Calculated properties

Hg3AsClI2 in #6 by PET-MAD-S 1.6 (machine-learned potential) → lowest optical phonon at the zone centre (negative if imaginary) 20.49 cm⁻¹
K2PbGeBr6 in #146, pressure: 3 GPa by PET-MAD-S 1.6 (machine-learned potential) (remark: doubtful) → lowest optical phonon at the zone centre (negative if imaginary) 18.04 cm⁻¹